First-principles data

With r²SCAN+rVV10, we obtain for initially bare AlN(101̄0), after replacing 3.2 N per nm² by 3 Br each (0.93 nm² supercell) (remark: a rebuilt layer, which a real surface needn't reach; from a provisional projection) an ICOHP(Br-Al), mean for added Br bonded to 2 Al of -4.18 eV and an ICOBI-derived mean bond order of Br–Al bonds formed by added Br having 2 Al in the first coordination shell of 0.54.